DFT results

tetragonal PbSiGe2 (P-4m2, #115), -3% axial strain in the [110] direction; PBEsol; average transverse strain 1.061 %